Computed values

Calculations on CaLaCu [Cmcm] with DFT (r2SCAN) yield a min. optical phonon freq. at Γ (imag. as negative) of 48.30 cm^-1.
With rVV10, we obtain for PtSe2I6 [P-1, triclinic] a min. optical phonon freq. at Γ (imag. as negative) of 22.60 cm^-1.
Calculations on Sn2P2TeSe [Imm2, orthorhombic] with PET-OMat-S (machine-learned potential) yield a min. optical phonon freq. at Γ (imag. as negative) of 24.99 cm^-1.
Calculations on TiIrZnAl [F-43m, cubic] with DFT (r2SCAN) yield a min. optical phonon freq. at Γ (imag. as negative) of 122.8 cm^-1.
With MEAM (force field), we obtain for dhcp Pd [P63/mmc] (+1.6% uniaxial strain along [11-20]) a min. optical phonon freq. at Γ (imag. as negative) of 62.58 cm^-1.
Calculations on AgCdIrH6 [F-43m, cubic] with DFT (r2SCAN) yield a min. optical phonon freq. at Γ (imag. as negative) of -349.7 cm^-1.
With DFT (r2SCAN), we obtain for PbS [P21/m] (at 6 GPa) a min. optical phonon freq. at Γ (imag. as negative) of 35.98 cm^-1.
Calculations on InGaAl4N3P3 [Cm, monoclinic] (uniaxially strained by -3% along [100]) with SevenNet-l3i5 (machine-learned potential) yield a min. optical phonon freq. at Γ (imag. as negative) of 78.77 cm^-1.
With MACE-MPA-0 (machine-learned potential), we obtain for Co2PdSn4 [R-3m] (+2.25% biaxial strain in the (0001) plane) a min. optical phonon freq. at Γ (imag. as negative) of 73.05 cm^-1.
Calculations on Ga2Al3N5 [R3m, rhombohedral] with DFT (PBEsol) yield a min. optical phonon freq. at Γ (imag. as negative) of 93.84 cm^-1, a mean clamped-ion dielectric constant of 5.065, an average κL at room temperature of 122.4 W/(m K), a phonon thermal conductivity κph in the plane normal to c at room temperature of 147.7 W/(m K), an average κL at room temperature (isotopically pure) of 130.4 W/(m K) and a long-wavelength index of refraction (isotropic average) of 2.251.
Calculations on Mg2ScNi3 [P4/mmm] with MACE-MPA-0 (machine-learned potential) yield a min. optical phonon freq. at Γ (imag. as negative) of 105.3 cm^-1.
Calculations on CaSnCl4 [C2/m, monoclinic] with r2SCAN+rVV10 yield a min. optical phonon freq. at Γ (imag. as negative) of 30.61 cm^-1.
With DFT (LDA), we obtain for NaCl-type ZnSe (+3% equibiaxial strain in (001), other strain components zero) a min. optical phonon freq. at Γ (imag. as negative) of -44.04 cm^-1.
Calculations on antifluorite Mg2Si ((111) in-plane biaxial strain of -1%) with DFT (PBEsol) yield a min. optical phonon freq. at Γ (imag. as negative) of 264.4 cm^-1.
Calculations on RuAuZn2 [Fm-3m] with PET-MAD-S 1.6 (machine-learned potential) yield a min. optical phonon freq. at Γ (imag. as negative) of 147.1 cm^-1.
With PET-OMat-S+D3(BJ) (machine-learned potential), we obtain for Na2LiTaS4 [P-42m] (-1% uniaxial strain along [100]) a min. optical phonon freq. at Γ (imag. as negative) of 19.15 cm^-1.